{"compound": "WReS₂Se₂", "space_group": "Cm", "method": "r²SCAN+D3(BJ)", "density of states within about 0.2 eV of the Fermi level [states/eV per atom]": 0.431}
{"compound": "Y₄CS₃", "space_group": "I4/mmm", "system": "I_S center (site 1 of 2), 1 out of 12", "method": "r²SCAN", "density of states within about 0.4 eV of the Fermi level [states/eV per atom]": 0.315}
{"compound": "LaMnSbO₆", "space_group": "P312", "system": "neutral Cuᵢ center, 27-atom simulation cell, with respect to the elemental phases", "method": "r²SCAN", "remark": "doubtful: it includes the strain energy of another functional's geometry", "formation energy [eV]": 2.14}
{"compound": "Zr₃Ti₃Ge₂Si", "space_group": "P31m", "method": "r²SCAN", "lattice constant a [Å]": 7.045, "lattice constant c [Å]": 3.758}
{"compound": "Tl2PtCl6", "space_group": "Fm-3m", "system": "(111) surface, 22.4 Å film", "method": "HSE12s", "electron affinity [eV]": 4.62}
{"compound": "InBiTe2", "space_group": "R3m", "method": "PBEsol", "elastic constant C44 [GPa]": 21.05, "Poisson's ratio (Hill average)": 0.289, "longitudinal speed of sound in a polycrystal [km/s]": 2.673, "transverse speed of sound in a polycrystal [km/s]": 1.457, "elastic Debye temperature [K]": 150.7}
{"compound": "Sr3PbO5", "space_group": "P-43m", "method": "MACE-MPA-0 (machine-learned potential)", "shear modulus (Hill average) [GPa]": 15.28, "Young's modulus (Hill average) [GPa]": 42.88, "elastic constant C11 [GPa]": 87.68, "elastic constant C12 [GPa]": 66.36, "elastic constant C44 [GPa]": 19.46, "highest zone-centre vibration of the computed cell [cm⁻¹]": 561.8}
{"compound": "HfMoN₂(010) surface", "space_group": "Pnma", "system": "6.0-Å-thick slab", "method": "PET-OMAD-S (machine-learned potential)", "surface energy [J/m²]": 2.27}
{"compound": "NbCo₃Al₂", "space_group": "P4/mmm", "method": "r²SCAN", "density of states within about 0.2 eV of the Fermi level [states/eV per atom]": 0.455}
{"compound": "Sc₄TiSb₅(110) surface", "space_group": "I4/mmm", "system": "11.5-Å-thick slab", "method": "HSE06", "work function [eV]": 4.04}
{"compound": "ZrNb₃C₃(112̄0) surface", "space_group": "R3m", "system": "4.7-Å-thick slab", "method": "HSE06", "remark": "doubtful: it includes the strain energy of another functional's geometry", "surface energy [J/m²]": 3.00}
{"compound": "ZrRuRhGa(110) surface", "space_group": "F4̄3m", "system": "11.0-Å-thick slab", "method": "r²SCAN+SOC", "density of states within about 0.2 eV of the Fermi level [states/eV per atom]": 0.462}
{"compound": "HfPt₂S₃Se₃", "space_group": "P3m1", "system": "neutral Va_Se center (site 1 of 3), supercell of 36 atoms", "method": "r²SCAN+D3(BJ)", "mean outward shift of the defect site's first shell of neighbours [Å]": -0.001, "largest shift of a host atom [Å]": 0.086}
{"compound": "CaZnIn₄(110) surface", "space_group": "Cmcm", "system": "13.0-Å-thick slab", "method": "LDA", "work function [eV]": 3.50}
{"compound": "Ga5Sb3Se3", "space_group": "Pmm2", "method": "PBEsol", "formation energy [eV per atom]": -0.28}
{"compound": "ordered Mg₀.₅Zn₀.₅Sc(110) surface", "space_group": "Fm3̄m", "system": "4.8-Å-thick slab", "method": "r²SCAN", "work function [eV]": 3.78}